Calculated properties

tetragonal Cu5Ag3 [I4/mmm]
functional: r2SCAN+D3(BJ)-ATM
density of states within about 0.4 eV of the Fermi level: 0.292 states/eV per atom